At the r2SCAN+rVV10 level, an inhibitor layer of 2,2,6,6-tetramethyl-3,5-heptanedione (enol) (bound by Hthd + OH* → C11H19O2* + H2O) on amorphous Al₂O₃ surface bearing 7.2 OH groups per nm² (1.11 nm² surface unit cell) (remark: this method missed its lab check on layers' densities and losses; one patch of a glass that a learned potential made; the slab has a lower form) shows a number of molecules per unit area at saturation (until sites run out or further molecules gain over 1.0 eV less than the first) of 1.8 molecules per nm².
According to r2SCAN+rVV10, an inhibitor layer of chlorotrimethylsilane (bound by SiMe3Cl + H* → SiC3H9* + HCl) on amorphous SiO₂ surface bearing 4.1 OH groups per nm² (1.45 nm² surface unit cell) (remark: this method missed its lab check on layers' densities and losses; one patch of a glass that a learned potential made; the slab has a lower form; this layer may not form) has a number of molecules per unit area at saturation (until sites run out or further molecules gain over 0.5 eV less than the first) of 2.8 molecules per nm².
According to optB88-vdW//r2SCAN+rVV10, an inhibitor layer of diethyl sulfide (bound by Et2S → Et2S*) on amorphous HfO2 with 6.7 OH per nm² (1.19 nm² cell) (remark: r2SCAN+rVV10 missed its lab check on layers' densities and losses; one patch of a glass that a learned potential made; this layer may not form) has a number of molecules per unit area at saturation (until sites run out or further molecules gain over 0.5 eV less than the first) of 2.5 molecules per nm².
At the rev-vdW-DF2//r2SCAN+rVV10 level, an inhibitor layer of 1-octanethiol (bound by OctSH → C8H17S* + ½ H2) on bare Ru(0001) (1.57 nm² cell) (remark: r2SCAN+rVV10 missed its lab check on layers' densities and losses) shows a number of molecules per unit area at saturation (until sites run out or further molecules gain over 2.0 eV less than the first) of 5.7 molecules per nm².
At the rev-vdW-DF2//r2SCAN+rVV10 level, an inhibitor layer of ethanethiol (bound by EtSH → C2H5S* + ½ H2) on W(110) (clean surface) (1.48 nm² surface unit cell) (remark: r2SCAN+rVV10 missed its lab check on layers' densities and losses; the full layer's count is a toss-up) shows a number of molecules per unit area at saturation (until sites run out or further molecules gain over 2.0 eV less than the first) of 6.1 molecules per nm².